{"formula": "near-interface V_O, monoclinic HfO2(001) on amorphous SiO2", "case": "1.7 Å into the monoclinic HfO2 from interface 2, at a site bonded to 3 Hf", "xc": "TASK", "remark": "one site in one model; not converged with the cell's size; the same calculation in HSE06 missed its lab check", "Et − EV (+2/+1, m-HfO2) [eV]": 3.57}